DFT results

crystal	symmetry	method	Bader volume averaged over Sc sites [Å^3]	Bader volume averaged over Re sites [Å^3]	Bader volume averaged over Si sites [Å^3]
scandium rhenium silicide Sc$_3$Re$_2$Si$_4$	C2/c	DFT (r2SCAN)	10.9	20.8	17.9